DFT results

formula	symmetry	system	theory	remark	result
O vacancy that has trapped two H in amorphous Ga$_{2}$O$_{3}$	-	site average, E$_{F}$ at the conduction-band edge, referenced to ½O$_{2}$ and ½H$_{2}$	HSE06 (relaxed in HSE06)	a learned potential made the glass; not checked against measurements	formation energy (charge +2) 4.93 eV; formation energy (charge 0) 4.46 eV
B-substituted wurtzite AlN (2.08% cation-site substitution)	-	no applied stress, one SQS realization with cell contents Al$_{47}$BN$_{48}$, uniformly poled (one domain)	DFT-PBEsol	not checked against measurements	elastic constant C11 382 GPa; elastic constant C12 137 GPa; elastic constant C13 108 GPa; elastic constant C33 358 GPa; elastic constant C44 112 GPa
amorphous hydrogenated silicon carbonitride (a-SiCN:H) containing 39 at.% hydrogen (Si$_{36}$N$_{22}$C$_{28}$H$_{54}$ model)	-	one triplet O2 molecule, at the bottleneck of one simulation cell, in a ring of 12 Si, 5 C and 7 N atoms, centered 1.47 Å from the nearest atom of the unperturbed glass, shortest contact O–H 2.00 Å	r²SCAN+rVV10	not checked against measurements; the glass is a bond-switching model; the search can miss sites where the gas takes an electron or reacts	barrier to permeation (highest point of the easiest path through the glass, relative to the free gas) 1.05 eV; barrier to diffusion (highest point of the easiest path through the glass, relative to the lowest site) 1.34 eV; zero-point correction to the barrier to permeation 0.05 eV
gaseous InMe(OSiH3)⁻	-	anion of: methyl(siloxo)indium	ωB97M-V//ωB97X-D3(BJ)	-	ground-state spin multiplicity 1
clean m-HfO$_{2}$($\bar{1}$11)	-	reaction Hf(acac)4* + 4 H* (on O) → Hf vacancy holding 4 H + Hf(acac)4(g) at a top Hf atom (originally bonded to 6 O), periodic surface cell, 1.31 nm² in area	HSE06-D3(BJ)//r²SCAN+rVV10	not checked against measurements; a state may be metastable; crowded by its periodic images	desorption energy of the etch product 3.92 eV
a-SiOCN containing 11 at.% H (Si$_{40}$O$_{40}$N$_{18}$C$_{10}$H$_{14}$ cell)	-	reaction Si-C + H2O → Si-OH + H-C of one molecule with one Si-C bond, one representative 1.88 Å bond forming angles of 106°, 106° and 129° at C, with 2 O, 1 N and 1 C substituents on the attacked Si and 2 H and 2 Si on the leaving C	r²SCAN+rVV10	not checked against measurements; the glass is a bond-switching model	energy of the molecule beside the bond before it reacts (relative to the free gas and the empty glass) -0.43 eV
α-cristobalite SiO$_{2}$(101) with a surface fluorine density of 4.9 nm⁻²	-	etch step (*O)2SiF2 + HCl(g) → (*O)SiClF2 + *OH (HCl breaking the Si-O back bond; once the site has reacted with 1 HF), simulation box with 1.63 nm² in-plane area	rev-vdW-DF2//r²SCAN+rVV10	not checked against measurements	adsorption energy before reaction (negative if bound) -0.19 eV; reaction energy (from the separated reactants to the product) 0.34 eV; reaction energy (from the separated reactants to the product, at the best site found) -0.02 eV
Zr$_{4}$Al$_{3}$	P6/mmm	cell and coordinates from the r²SCAN meta-GGA	r²SCAN + Boltzmann transport with a constant mean free path	this method missed its lab check; may not be converged	ordinary weak-field Hall coefficient at 295 K (negative if electron-like) (field along a) 1.22 ×10⁻¹⁰ m³/C; ordinary weak-field Hall coefficient at 295 K (negative if electron-like) (field along c) 6.59 ×10⁻¹⁰ m³/C; ordinary weak-field Hall coefficient at 295 K (negative if electron-like) (averaged over directions) 3.01 ×10⁻¹⁰ m³/C
exchange reaction SiHCl$_{3}$(g) + AlH(CH$_{3}$)$_{2}$(g) → SiH$_{2}$Cl$_{2}$(g) + Al(CH$_{3}$)$_{2}$Cl(g)	-	-	PBE0-D3(BJ)//ωB97X-D3(BJ)	not checked against measurements	activation enthalpy at 298 K (from separated reactants, singlet path) -13.5 kJ/mol
cadmium selenide	P6$_{3}$mc	IDB* inversion domain boundary on (11$\bar{2}$0), with an in-plane translation away from the ideal structure	DFT-r2SCAN	-	expansion normal to the fault 0.126 Å
indium gallium zinc oxide	R3m	$\mathrm{Au_{Zn}}$ center, ordered structure, +1 charge state	DFT-PBEsol	its small supercell probably lowers the symmetry	on-site force constant of Au (softest direction) 7.5 eV/Å²; on-site force constant of Au (intermediate direction) 30.4 eV/Å²; on-site force constant of Au (stiffest direction) 33.9 eV/Å²
monoclinic hafnium dioxide	P2$_{1}$/c	$\mathrm{Cu_{i}}$ center	DFT-r2SCAN	-	Bader charge of the Cu atom (defect charge +3) 1.21 e; Bader charge of the Cu atom (defect charge +2) 1.05 e; Bader charge of the Cu atom (defect charge +1) 0.65 e; Bader charge of the Cu atom (defect charge -1) -0.06 e
cyclic adsorbate cyclo[CH$_{2}$CH$_{2}$CH$_{2}$CH$_{2}$CH$_{2}$CH] on an Ir(111) slab	-	-	r²SCAN+rVV10//rev-vdW-DF2	the same calculation in rev-vdW-DF2 missed its lab check	formation energy (against CH4(g) and H2(g)) 3.82 eV
gaseous SiHI2	-	name: diiodosilyl radical	ωB97M-V//ωB97X-D3(BJ)	-	adiabatic ionization energy 7.34 eV
amorphous multicomponent oxide with In, Ga and Zn cations in a mole ratio of 1:3:2	-	O atom (bonded to 1 Ga and 2 Zn; to 1 In, 1 Ga and 1 Zn without the defect; 2.84 Å from the defect) at interstitial H (charge +1; as a hydroxyl; nearest metals Ga at 2.3 Å, Zn at 2.7 Å, In at 2.7 Å, Ga at 2.9 Å and In at 2.9 Å)	HSE06 on r²SCAN geometries	such values missed their lab check; a learned potential made the glass	quadrupole coupling C_Q of ¹⁷O 4.44 MHz
SiFI2* -> SiI2* + F* on PtSi(011) with Si termination, in the b < a < c setting	-	-	RPBE//rev-vdW-DF2	-	activation barrier from the adsorbed reactant 0.98 eV
amorphous multicomponent oxide with In, Ga and Zn cations in a mole ratio of 1:4:1	-	O atom (bonded to 3 Ga; 2.81 Å from the defect) at interstitial H (charge -1; as H on metal; nearest metals Ga at 1.6 Å, Ga at 2.9 Å, Ga at 3.1 Å, In at 3.2 Å and In at 3.2 Å)	DFT-r2SCAN	such values missed their lab check; a learned potential made the glass; usually not the lowest form at this charge; includes a lasting rearrangement of the glass; the sign means little, as η is near 1	quadrupole coupling C_Q of ¹⁷O 5.03 MHz; field-gradient asymmetry η 0.98
O vacancy occupied by a single H atom in amorphous In-Ga-Zn-O (In:Ga:Zn = 5:1:3)	-	local environment 2 In + 2 Zn, mean of 4 sites, E$_{F}$ at the CB minimum, energy references ½O$_{2}$ and ½H$_{2}$	DFT-HSE06	a learned potential made the glass; not checked against measurements	formation energy (charge +1) 2.76 eV
the gas-phase ligand exchange NbF5 + Al(CH3)3 → Nb(CH3)F4 + Al(CH3)2F	-	-	CCSD(T)//ωB97X-D3(BJ)	not checked against measurements	reaction enthalpy at 298 K -49.1 kJ/mol
the reaction MoO2Cl2* + H* → MoO2Cl* + HCl* on Mo(321) precovered with 10.8 H per nm²	-	1.11 nm² cell	rev-vdW-DF2	this method missed its lab check on clean surfaces' barriers; the layer rearranges into a higher form than its reference, and a lower one may exist; only an estimate, as no saddle converged; the clean surface's value is doubtful	energy of the transition state less that on the clean surface, both relative to the gas 1.42 eV
substitutional F at the O site in a-InGaZnO with In:Ga:Zn = 1:3:6	-	-	DFT-HSE06	a learned potential made the glass; not checked against measurements; some of its traps are shallow in r2SCAN, and may ionise in a larger cell	standard deviation over sites of the transition level (+1/-1) 0.17 eV
gas-phase DEA channel CH$_{2}$OH + e⁻ → CH$_{2}$ + OH⁻	-	parent molecule: hydroxymethyl radical	CCSD(T)//ωB97X-D3(BJ)	not checked against measurements	thermochemical threshold energy at 0 K 2.71 eV
sublimation Y2(C5H4Me)4(OiPr)2(s) → Y2(C5H4Me)4(OiPr)2(g)	-	molecular crystal, sp. gr. P21/c, Z(primitive) = 2	r²SCAN+rVV10//rev-vdW-DF2	the same calculation in rev-vdW-DF2 missed its lab check on differences between like compounds	static sublimation energy (no vibrations) 180.6 kJ/mol; sublimation enthalpy at 298 K (estimated as the static energy minus 2RT) 175.7 kJ/mol
4H-silicon carbide	-	$\mathrm{Na_{Si}}$ center, lattice site of multiplicity 2 and Wyckoff letter a, bonded to 4 C, bond lengths averaging 1.88 Å	DD-RSH-CAM	-	transition level above valence band (-2/-3) 2.35 eV; transition level below conduction band (-2/-3) 0.99 eV
aqueous cleavage of the Si-O bond of Si(OSiH3)2(CH3)-OSiH3 (a cluster model of a low-k organosilicate) by H2O2 (keeping its O-O bond)	-	1 M etchant, 3 more waters treated explicitly, associative channel	LC-ωPBE-D3(BJ)/SMD//B3LYP-D4	this method missed its lab check; the change with temperature is unreliable	log10 of the Eyring rate per bond in s⁻¹ (80 °C, 1 mol/L of etchant) -5.7
tetragonal (P42/nmc) phase of Hf$_{0.5}$Zr$_{0.5}$O$_{2}$ doped with Ca on 3.12% of cation sites, with 1.56% of the O sites vacant for charge compensation	-	ε$_{xx}$ = ε$_{yy}$ = +2% referred to the polar phase's (111) plane, this phase's own lowest-energy orientation, one SQS realization, Zr$_{16}$Hf$_{15}$CaO$_{63}$	DFT-r2SCAN	the same calculation in r2SCAN+rVV10 missed its lab check; the tetragonal cell is distorted, and is tetragonal only on average	energy relative to the polar Pca21 film 15.4 meV per formula unit
oxygen vacancy near the Si$_{4}$O$_{5}$N$_{2}$/Si(001) interface	-	0.8 Å into the amorphous Si4O5N2 from interface 1, total charge 0, reaction: among the atoms of Si-Si + H2, a step that breaks H-H and forms Si-H and Si-H	DFT-r2SCAN	one path at one site in one model; a more direct path may be much lower; not checked against measurements	energy of the transition state relative to the neutral site alone and H2 in the gas 1.08 eV
asymmetric 48.6° grain boundary (2 -5 0)/(-14 -1 8) (Σ87) in L12 Al3Sc	-	-	RPBE	not checked against measurements	grain boundary energy 1.02 J/m²
gas-phase dissociative ionization e⁻ + GeMe3F → GeMe3⁺ + F + 2 e⁻	-	-	B2GP-PLYP-D3(BJ)//ωB97X-D3(BJ)	not checked against measurements	thermochemical threshold energy at 0 K 12.01 eV
bixbyite In2O3	Ia-3	Cu on In's site, charge 0, spin 1, on the In site with 6 O at a mean 2.18 Å, about S6 symmetry, nucleus: In with 6 O at 2.18 to 2.19 Å, 5.07 Å from the atom with the most spin, mean of 6 alike	r²SCAN on HSE06 geometries	-	quadrupole coupling eQVzz/h of ¹¹⁵In 145 MHz; net spin on the atom (in its Voronoi cell) 0.000 electrons
bare (0001) surface of α-Al$_{2}$O$_{3}$	-	surface Al atom (bonded to 3 O, and to N of the adsorbate; 0.5 Å above the adsorbate-free surface's top heavy atom) beside intact adsorbed SiH2(NHtBu)2, areal coverage of 0.73 per square nanometer	HSE06 ΔSCF on r²SCAN+rVV10 geometries	its lab check passed, but had no case like this; partly dissociated, with a bond stretched by over 18%; its calibration, in a metal, may not carry over; a bond of the surface opens	core-level Al 2p3/2 binding energy (from the vacuum level of the adsorbate-free surface, calibrated to one measured line) 78.34 eV
the gas-phase oxidative addition RhCl(CO)2 + CH4 → RhH(CH3)Cl(CO)2	-	-	ωB97M-V//ωB97X-D3(BJ)	this method missed its lab check on transition metals' reaction enthalpies	reaction enthalpy at 298 K 47.7 kJ/mol; Gibbs energy of reaction at 100 °C and 1 bar 97.2 kJ/mol; Gibbs energy of reaction at 200 °C and 1 bar 110.4 kJ/mol; Gibbs energy of reaction at 300 °C and 1 bar 123.3 kJ/mol; Gibbs energy of reaction at 400 °C and 1 bar 135.9 kJ/mol